DFT results

Task: estimate the optB88-vdW//rev-vdW-DF2 result for decomposition of adsorbed CH3C(CH3)CH3 to adsorbed CH3CCH3 and adsorbed CH3 on N/Ti-terminated TiN(100) (remark: the same calculation in rev-vdW-DF2 missed its lab check).
Answer: activation energy from the adsorbed reactant 2.04 eV

Task: estimate the r²SCAN+rVV10 result for hydroxylated monoclinic HfO2(-111) with 2.3 terminal and 2.3 bridging OH per nm², after adsorption of 6.1 HF per nm² (1.31 nm² supercell) (remark: a rebuilt layer, which a real surface needn't reach).
Answer: avg. Bader partial charge prior to modification, surface Hf binding 1 added F 2.72 e, ⟨q_Bader⟩ after modification, surface Hf coordinated by 1 added F 2.74 e, ⟨d(Hf–O)⟩ of the intact back bonds before modification for surface Hf bonded to 1 of the added F atoms 2.149 Å and mean Hf–O back-bond length after modification, intact back bonds of surface Hf bonded to 1 added F 2.134 Å

Task: estimate the DFT (PBEsol) result for tetragonal HfO2 (P42/nmc) in which aluminum takes 12.5% of the metal sites by successively filling neighboring metal planes normal to the polar phase's c axis and is compensated by vacancies at 3.12% of the oxygen positions (Hf28Al4O62 cell at its equilibrium lattice parameters) (remark: not checked against measurements; the tetragonal cell is distorted, and is tetragonal only on average).
Answer: smallest of the three pseudocubic lattice parameters 5.016 Å, pseudocubic lattice parameter b_pc, with a_pc ≤ b_pc ≤ c_pc 5.059 Å and longest pseudocubic axis 5.183 Å

Q: What does rev-vdW-DF2 give for the F_Mo defect 0.7 Å below the Mo(111) surface (F moves off-site on relaxation)?
A: The height of F relative to the top atomic plane of the clean surface is 0.66 Å, the off-centre displacement of the fluorine atom is 1.39 Å, the shortest F–Mo distance is 2.33 Å, the AIM atomic charge q_F is -0.79 e and the maximum relaxation distance of any host atom is 0.37 Å.

Q: What does HSE06 on r²SCAN+rVV10 geometries give for wurtzite AlN with B on 8.33% of the cation sites ((0001) film at 0% biaxial strain, one quasi-random Al44B4N48 cell, lowest unconstrained path found for polarization reversal in 48 formula units)?
A: The calculated bandgap (at the transition state) is 5.26 eV.

Task: estimate the PBE0-D3(BJ)//ωB97X-D3(BJ) result for the gas-phase dissociation 1,3-C4F6 → C2F3 + C2F3 (parent molecule: hexafluoro-1,3-butadiene) (remark: not checked against measurements).
Answer: ΔE_diss(0 K) 5.33 eV

Task: estimate the HSE06 ΔSCF on r²SCAN+rVV10 geometries result for an N atom (in C7H12HfN; bonded to 2 C and Hf; accepting an H bond from O) of the adsorbed product of the step O-Hf(C5H5)(NMe2)2* + H2 → O-HfH(C5H5)(NMe2)* + HNMe2 (earlier: HfCp(NMe2)3 binds at O-H and loses NMe2 as HNMe2) on α-cristobalite SiO2(101) surface with 4.9 single silanol groups per nm² (adsorbed at a surface density of 0.61 × 10¹⁴ per cm²) (remark: its lab check passed, but had no case like this; the product may have lower forms).
Answer: N 1s binding energy (referenced to the vacuum level of the adsorbate-free surface, calibrated to one measured line) 403.77 eV

Q: What does r²SCAN-D4//ωB97X-D3(BJ) give for the EI fragmentation pathway MoCl + e⁻ → Mo⁺ + Cl + 2e⁻ (gas phase) (remark: not checked against measurements)?
A: The 0 K thermochemical threshold energy is 11.25 eV.

Q: What does transition-state theory on rev-vdW-DF2//r²SCAN+rVV10 give for the reaction [C2H5O]* + MoO2Cl2 → Cl* + [C2H5O]MoO2Cl at a full inhibitor layer of ethanol (bound by EtOH + OH* → C2H5O* + H2O; 4.7 per nm²), less one molecule per cell, on a-Ta2O5 slab with 4.7 surface OH per nm² (lateral cell area 1.27 nm², under 10 Pa of gas) (remark: not checked against measurements; no saddle was found; one patch of a glass that a learned potential made; the products lie above the transition state; the slab has a lower form; with estimated vibrations)?
A: The log10 of the reaction probability at 400 °C is -1.2.

Task: estimate the LC-ωPBE-D3(BJ)/SMD//B3LYP-D4 result for the aqueous reaction H3PO4 + Ge(OH)3(NHGeH3) → P(O)(OH)2(OGe(OH)3) + GeH3(NH2) (undissociated molecules at 1 mol/L in pure water, no explicit solvent) (remark: checked against only a few measurements).
Answer: Δ_rG(25 °C) -5.6 kJ mol⁻¹

Q: What does CCSD(T)//ωB97X-D3(BJ) give for F atom elimination from BiF2 upon gas-phase electron capture to leave the BiF⁻ anion (remark: not checked against measurements)?
A: The 0 K thermochemical threshold energy is 2.41 eV.

Q: What does HSE06 hybrid DFT give for an interstitial ruthenium atom in diamond-cubic germanium (in the energetically most favorable arrangement on its migration route) (remark: the same calculation in r2SCAN missed its lab check)?
A: The isotropic elastic dipole in charge state 0 (positive for lattice expansion) is 3.5 eV.

Task: estimate the TASK result for O vacancy near the amorphous HfO2/amorphous InGaZnO4 interface (distance to interface 1 = 4.0 Å, in a-InGaZnO4, Ga coordination number 3) (remark: one site in one model; a metastable level in HSE06; not converged with the cell's size; the same calculation in HSE06 missed its lab check).
Answer: (+1/0) charge transition level above the VBM of amorphous InGaZnO4 1.39 eV

Task: estimate the DD-RSH-CAM result for B on Al's site in α-Al2O3 (R-3c).
Answer: ZPL of the conduction-band-to-defect transition (initial charge state +1) 7.61 eV, E_rel (e⁻ capture at q = +1) 1.71 eV, ⟨ħω⟩ (e⁻ capture, initial q = +1) 77 meV, Huang–Rhys factor (lower bound) for electron capture in the +1 charge state 22.2, classical electron capture barrier ΔE_b (initial charge +1) 5.09 eV and emission maximum assuming radiative electron capture by a center of charge +1 5.90 eV

Task: estimate the ωB97X-D3(BJ) result for gaseous CoH2F⁻ (quartet, anion of: fluorodihydridocobalt) (remark: a structure keeps a stray imaginary mode).
Answer: mode 2 harmonic frequency (6 modes sorted low to high) 363 1/cm, mode 3 harmonic frequency (6 modes sorted low to high) 498 1/cm, mode 4 harmonic frequency (6 modes sorted low to high) 581 1/cm, mode 5 harmonic frequency (6 modes sorted low to high) 1403 1/cm and mode 6 harmonic frequency (6 modes sorted low to high) 1433 1/cm

Task: estimate the r2SCAN meta-GGA result for Si-substituted HfO2 in the antipolar orthorhombic Pbca structure (6.25% of cation sites) with uncompensated vacancies on 1.56% of the O sublattice (fully relaxed, single Hf30Si2O63 SQS) (remark: not checked against measurements).
Answer: smallest of the three pseudocubic lattice parameters 4.996 Å, pseudocubic lattice parameter b_pc, with a_pc ≤ b_pc ≤ c_pc 5.068 Å and longest pseudocubic axis 5.211 Å

Task: estimate the CCSD(T)//PBE0-D3(BJ) result for the gas-phase reaction P(CH3)3 → P(CH3)2 + CH3.
Answer: heat of reaction, ΔH, at 298 K 305.5 kJ mol⁻¹

Q: What does r2SCAN meta-GGA give for a Ga atom (bonded to 4 O; 2.46 Å from the defect) at interstitial H (charge +1; as a hydroxyl; nearest metals Ga at 2.5 Å, In at 2.5 Å, In at 2.5 Å, Zn at 2.7 Å and In at 3.3 Å) in amorphous In-Ga-Zn-O (In:Ga:Zn = 4:1:1) (remark: not checked against measurements; a learned potential made the glass; without the cell's charged background, about 0.2 eV higher per unit of positive charge; with the core hole its sign may differ)?
A: The initial-state Ga 1s core-level shift (CLS) from the mean Ga binding energy in the defect-free film is -0.14 eV and the Ga 1s BE shift (initial state only, same atom, defective minus pristine) is 0.17 eV.

Q: What does rev-vdW-DF2 give for substitutional defect Bi_W in an unsupported 2H-WSe2 sheet one monolayer thick (remark: a lower bound, as the guest's own compounds aren't counted; not checked against measurements)?
A: The neutral defect formation energy under W-rich conditions, with μ_Bi referenced to solid Bi is 4.81 eV and the neutral defect formation energy under Se-rich conditions, with μ_Bi referenced to solid Bi is 3.33 eV.

Task: estimate the r2SCAN meta-GGA result for an O atom (bonded to 3 Ga; 2.87 Å from the defect) at an O vacancy holding one H (charge +1; as H on metal; the missing O was bonded to 2 Ga and 2 Zn; nearest metals Ga at 1.8 Å, Ga at 2.3 Å, Zn at 2.3 Å, Zn at 2.5 Å and Zn at 3.2 Å) in amorphous In-Ga-Zn-O (In:Ga:Zn = 1:3:6) (remark: not checked against measurements; a learned potential made the glass; without the cell's charged background, about 0.2 eV higher per unit of positive charge; with the core hole its sign may differ).
Answer: initial-state O 1s core-level shift (CLS) from the mean O binding energy in the defect-free film 0.47 eV and O 1s BE shift (initial state only, same atom, defective minus pristine) -0.23 eV

Q: What does CCSD(T)//PBE0-D3(BJ) give for the gas-phase reaction BiMe2(OiPr) → BiMe2 + OiPr (remark: not checked against measurements)?
A: The BDE_298 is 265.0 kJ mol⁻¹.

Task: estimate the DD-PBE0 on HSE06 geometries result for Ru on Zn's site in wurtzite ZnO (P63mc) (charge +3, spin 1/2, about Cs symmetry, nucleus: O with 1 Ru at 1.84 Å and 3 Zn at 2.12 to 2.17 Å, 1.84 Å from the atom with the most spin, mean of 2 alike).
Answer: ¹⁷O A_iso -2.62 MHz, uniaxial hyperfine constant b of the oxygen-17 nucleus (A∥ = a + 2b) -6.89 MHz, C_Q(¹⁷O) 6.46 MHz and spin density integrated over the atom's Voronoi cell 0.014 electrons

Task: estimate the HSE06 hybrid DFT result for Ba-doped tetragonal (P42/nmc) Hf0.5Zr0.5O2 with Ba on 6.25% of cation sites and compensating vacancies on 3.12% of O sites (fully relaxed, single Hf15Zr15Ba2O62 SQS) (remark: the same calculation in r2SCAN+rVV10 missed its lab check; the tetragonal cell is distorted, and is tetragonal only on average; linear only in small fields).
Answer: ε_r^S (static, mean) 28.3, lowest principal low-frequency permittivity at constant strain, electronic plus ionic 23.7, intermediate principal component of the static permittivity tensor (clamped) 28.5 and largest principal static dielectric constant at fixed strain 32.7

Task: estimate the r²SCAN-D4/SMD//B3LYP-D4 with no outer waters result for the aqueous equilibrium [Zn(H2O)6]²⁺ + CO3²⁻ ⇌ [Zn(HCO3)(OH)(H2O)3] + 2 H2O (ligand, in any protonation state: carbonate) (remark: the same calculation in ωB97M-V/SMD missed its lab check; the method's mean absolute error on like measurements is 8.8 log units).
Answer: common logarithm of the equilibrium binding constant at 25 °C 16.1